First-principles data

crystal	system	method	remark	result
alpha-cristobalite SiO2 (101) surface carrying 4.9 × 10¹⁴ single silanols/cm²	band of the bend of OH bonded to Hf and Si (one mode per cell) at the reacting site before the step O-HfCl3* + MeNH2 → O-HfCl2(NHMe)* + HCl (earlier: HfCl4 binds at O-H and loses Cl as HCl), 1.6 nm² cell	r2SCAN+rVV10	such values missed their lab check in r2SCAN+rVV10	ν̃_harm 1136 cm^-1; harmonic wavenumber after deuteration (H → D) 870 cm^-1
hydroxylated m-HfO2(-111) surface (OH coverage: 2.3 nm⁻² terminal, 2.3 nm⁻² bridging)	band of the O-H stretch of hydrogen-bonded OH bonded to two Hf (2 modes per cell) at the reacting site before the step O-H* + SiH3(NSi2H6) → O-SiH3* + disilazane, 1.3 nm² cell	r2SCAN+rVV10	such values missed their lab check in r2SCAN+rVV10	intensity-weighted band centre (harmonic) 3110 cm^-1; harmonic wavenumber after deuteration (H → D) 2269 cm^-1